Relaxed structures from a DFT study of W substituting for Al at the coincidence interface of RuAl(110) with Si-terminated 3C-SiC(111)

They can include metastable forms and reference structures, such as a clean host or a free molecule. Learned potentials proposed many of the starting structures, and made any amorphous part.

A slab (Al77C80Ru78Si80W, net moment 21.6 μB), relaxed in r2SCAN with the first 66 atoms held:
316
Lattice="-8.9482 8.4365 0 -5.9655 -12.6547 0 0 0 33.66" pbc="T T F"
Si -3.815 -3.89 14.043
Si -0.074 -0.059 14.044
Si -10.504 2.497 14.022
Si -5.266 -9.76 14.102
Si -7.515 -7.658 14.121
Si -4.512 -6.818 14.068
Si -9.772 -5.571 14.098
Si -6.78 -4.674 14.054
Si -11.979 -3.455 14.092
Si -9.026 -2.583 14.074
Si -6.049 -1.75 14.074
Si -3.044 -0.958 14.117
Si -11.249 -0.465 14.066
Si -8.294 0.38 14.081
Si -5.274 1.254 14.079
Si -2.323 2.077 14.072
Si -7.533 3.328 14.097
Si -4.564 4.195 14.066
Si -9.776 5.386 14.07
Si -6.815 6.277 14.053
C -4.012 -8.504 14.644
C -8.513 -4.281 14.636
C -10.742 -2.168 14.622
C -6.299 4.602 14.642
C -7.003 -9.369 14.675
C -9.242 -7.257 14.709
C -3.278 -5.556 14.661
C -11.516 -5.171 14.701
C -5.529 -3.414 14.696
C -2.553 -2.675 14.686
C -7.768 -1.312 14.749
C -4.812 -0.457 14.726
C -10.011 0.809 14.672
C -7.011 1.589 14.706
C -4.04 2.533 14.726
C -9.258 3.713 14.658
C -8.579 6.693 14.696
C -6.235 -6.356 14.803
C -13.73 -3.068 14.751
C -1.851 0.372 14.762
Ru -6.372 -0.106 16.366
Ru -6.388 -4.475 16.504
Ru -9.369 -4.341 16.546
Ru -3.488 -0.151 16.487
Ru -0.463 -0.214 16.475
Ru -9.481 -8.559 16.567
Ru -6.478 -8.618 16.611
Ru -12.351 -4.352 16.628
Ru -3.326 -4.41 16.563
Ru -9.439 -0.077 16.608
Al -11.008 1.851 16.601
Al -7.975 -6.51 16.725
Al -10.937 -6.439 16.668
Al -4.968 -2.362 16.663
Al -13.923 -2.303 16.742
Al -2.024 -2.256 16.685
Al -10.909 -2.214 16.676
Al -7.884 -2.237 16.699
Ru -12.575 -0.149 16.739
Al -7.847 1.945 16.654
Al -4.851 2.02 16.721
Ru -6.439 4.141 16.685
Al -7.944 6.161 16.658
Al -7.885 -10.7 16.758
Al -4.991 -6.472 16.762
Ru -9.382 3.953 16.754
Si -5.339 -9.698 6.505
Si -7.563 -7.614 6.516
Si -4.584 -6.766 6.508
Si -9.772 -5.516 6.517
Si -6.808 -4.664 6.516
Si -3.834 -3.817 6.505
Si -9.021 -2.558 6.513
Si -6.063 -1.708 6.511
Si -3.092 -0.867 6.513
Si -11.297 -0.417 6.505
Si -0.132 -0.043 6.511
Si -8.303 0.399 6.507
Si -5.321 1.244 6.513
Si -2.346 2.087 6.515
Si -10.546 2.509 6.502
Si -7.563 3.347 6.508
Si -4.578 4.192 6.517
Si -9.808 5.454 6.508
Si -6.838 6.282 6.512
Si -12.038 -3.395 6.849
C -7.061 -9.309 7.135
C -4.078 -8.465 7.126
C -9.296 -7.202 7.14
C -6.314 -6.358 7.133
C -3.33 -5.513 7.117
C -11.532 -5.1 7.1
C -8.546 -4.248 7.138
C -5.564 -3.402 7.128
C -13.78 -2.98 7.09
C -2.587 -2.559 7.127
C -10.779 -2.133 7.093
C -7.798 -1.292 7.132
C -4.819 -0.448 7.133
C -1.842 0.394 7.137
C -10.039 0.814 7.122
C -7.056 1.657 7.125
C -4.073 2.503 7.138
C -9.296 3.764 7.121
C -6.313 4.609 7.13
C -8.556 6.716 7.133
Si -7.054 -9.308 9.035
Si -4.073 -8.467 9.031
Si -9.287 -7.206 9.04
Si -6.307 -6.364 9.035
Si -3.326 -5.519 9.017
Si -8.535 -4.254 9.043
Si -5.557 -3.408 9.028
Si -2.584 -2.567 9.027
Si -7.787 -1.298 9.031
Si -4.814 -0.454 9.033
Si -1.84 0.385 9.036
Si -10.036 0.813 9.023
Si -7.051 1.653 9.026
Si -4.068 2.498 9.04
Si -9.293 3.756 9.022
Si -6.313 4.6 9.03
Si -8.556 6.705 9.037
Si -11.528 -5.102 9.063
Si -13.775 -2.983 9.058
Si -10.773 -2.138 9.061
C -6.554 -11.006 9.648
C -11.028 -6.79 9.648
C -5.057 -5.104 9.64
C -13.27 -4.681 9.646
C -2.077 -4.261 9.637
C -12.514 -1.731 9.645
C -9.524 -0.883 9.638
C -11.771 1.224 9.636
C -8.784 2.065 9.641
C -5.802 2.912 9.648
C -8.045 5.014 9.648
C -8.781 -8.896 9.663
C -5.802 -8.059 9.659
C -8.041 -5.947 9.661
C -10.275 -3.838 9.659
C -7.288 -2.992 9.653
C -4.313 -2.146 9.653
C -1.337 -1.307 9.658
C -6.544 -0.036 9.656
C -3.565 0.803 9.663
Si -5.049 -5.112 11.534
Si -2.075 -4.268 11.533
Si -9.524 -0.886 11.546
Si -11.764 1.212 11.536
Si -8.777 2.057 11.541
Si -5.798 2.916 11.547
Si -6.544 -11.003 11.556
Si -8.778 -8.89 11.567
Si -5.79 -8.066 11.566
Si -11.029 -6.793 11.555
Si -8.032 -5.955 11.563
Si -13.264 -4.684 11.552
Si -10.27 -3.843 11.575
Si -7.284 -2.996 11.551
Si -4.31 -2.155 11.552
Si -12.502 -1.735 11.56
Si -1.335 -1.32 11.558
Si -6.543 -0.034 11.558
Si -3.561 0.801 11.564
Si -8.044 5.002 11.55
C -3.81 -3.849 12.146
C -11.251 -0.473 12.144
C -10.515 2.471 12.134
C -5.283 -9.77 12.176
C -7.514 -7.635 12.196
C -4.548 -6.798 12.164
C -9.773 -5.544 12.182
C -6.777 -4.695 12.16
C -12.014 -3.436 12.172
C -9.008 -2.576 12.165
C -6.039 -1.73 12.176
C -3.068 -0.897 12.2
C -0.092 -0.046 12.161
C -8.276 0.367 12.166
C -5.286 1.23 12.178
C -2.311 2.06 12.175
C -7.528 3.307 12.17
C -4.55 4.178 12.154
C -9.775 5.424 12.16
C -6.808 6.278 12.154
Ru -6.45 -10.723 18.741
Al -7.958 -8.583 18.706
Ru -12.4 -6.477 18.74
Ru -3.459 -6.507 18.74
Ru -9.441 -6.444 18.728
Al -13.894 -4.378 18.742
Al -7.914 -4.359 18.679
Al -4.935 -4.38 18.679
Ru -9.409 -2.262 18.694
Ru -6.421 -2.257 18.668
Ru -12.41 -2.235 18.724
Ru -3.474 -2.239 18.698
Al -10.871 -0.156 18.749
Al -4.962 -0.154 18.695
Al -1.944 -0.174 18.727
Al -7.915 -0.147 18.704
Ru -3.438 1.927 18.742
Ru -9.436 1.998 18.667
Ru -6.419 1.952 18.695
Al -4.901 4.07 18.75
Ru -9.423 6.148 18.677
Al -5.021 -8.594 18.826
Ru -6.463 -6.477 18.767
Al -10.941 -4.347 18.764
Al -10.988 4.076 18.793
Al -7.886 4.072 18.832
Ru -9.41 -8.589 20.841
Al -10.913 -6.473 20.85
Ru -9.415 -4.353 20.84
Ru -6.438 -4.364 20.813
Ru -3.486 -4.372 20.843
Al -13.91 -2.26 20.835
Al -10.907 -2.255 20.826
Al -7.913 -2.255 20.801
Al -4.957 -2.257 20.827
Al -1.97 -2.268 20.822
Ru -3.46 -0.161 20.833
Ru -0.473 -0.167 20.834
Ru -9.409 -0.147 20.831
Ru -6.438 -0.149 20.813
Al -10.907 1.959 20.833
Al -7.939 1.961 20.816
Al -4.943 1.952 20.841
Al -7.928 6.166 20.835
Al -7.929 -10.716 20.861
Ru -6.475 -8.594 20.869
Al -7.954 -6.467 20.856
Al -4.949 -6.489 20.858
Ru -12.413 -4.367 20.857
Ru -12.402 -0.154 20.86
Ru -9.432 4.065 20.851
Ru -6.417 4.06 20.86
Al -10.909 -4.373 22.944
Al -7.925 -4.369 22.939
Al -4.964 -4.371 22.948
Ru -9.418 -2.256 22.95
Ru -3.461 -2.264 22.948
Al -4.953 -0.154 22.938
Al -1.967 -0.155 22.943
Al -10.907 -0.143 22.941
Al -7.925 -0.145 22.938
Ru -6.439 1.959 22.948
Al -10.922 4.06 22.945
Al -7.93 4.066 22.946
Ru -9.428 6.169 22.948
Ru -6.432 -10.702 22.968
Al -7.942 -8.591 22.972
Al -4.954 -8.585 22.952
Ru -12.408 -6.475 22.966
Ru -9.425 -6.471 22.972
Ru -6.446 -6.48 22.959
Ru -3.457 -6.481 22.967
Al -13.905 -4.377 22.954
Ru -12.406 -2.261 22.958
Ru -6.45 -2.257 22.951
Ru -9.419 1.955 22.957
Ru -3.46 1.954 22.96
Al -4.937 4.072 22.957
Ru -6.451 -4.364 25.044
Ru -3.459 -4.365 25.042
Ru -3.461 -0.154 25.041
Ru -0.475 -0.159 25.045
Ru -6.445 -0.147 25.04
Ru -9.426 4.063 25.044
Ru -6.44 4.071 25.047
Al -7.938 -10.701 25.064
Ru -9.426 -8.594 25.058
Ru -6.431 -8.595 25.052
Al -10.913 -6.49 25.07
Al -7.913 -6.502 25.069
Al -4.971 -6.457 25.063
Ru -12.405 -4.385 25.062
Ru -9.421 -4.382 25.06
Al -13.912 -2.267 25.079
W -10.911 -2.261 25.116
Al -7.915 -2.255 25.07
Al -4.948 -2.259 25.053
Al -1.969 -2.262 25.051
Ru -12.405 -0.137 25.062
Ru -9.422 -0.137 25.058
Al -10.915 1.969 25.062
Al -7.91 1.979 25.055
Al -4.952 1.957 25.055
Al -7.955 6.154 25.059
Al -7.936 -8.58 27.14
Al -4.971 -8.589 27.149
Ru -3.461 -6.496 27.148
Al -13.929 -4.37 27.141
Al -7.908 -4.37 27.147
Al -4.944 -4.378 27.129
Al -7.9 -0.153 27.139
Al -4.945 -0.155 27.126
Al -1.975 -0.147 27.127
Ru -9.41 1.944 27.145
Al -10.916 4.045 27.125
Al -7.934 4.067 27.129
Al -4.953 4.089 27.135
Ru -6.464 -10.694 27.158
Ru -12.422 -6.465 27.151
Ru -9.42 -6.462 27.156
Ru -6.439 -6.477 27.17
Al -10.915 -4.375 27.191
Ru -12.421 -2.263 27.181
Ru -9.404 -2.259 27.18
Ru -6.417 -2.264 27.151
Ru -3.448 -2.266 27.152
Al -10.911 -0.148 27.19
Ru -6.433 1.961 27.158
Ru -3.472 1.963 27.158
Ru -9.437 6.17 27.156
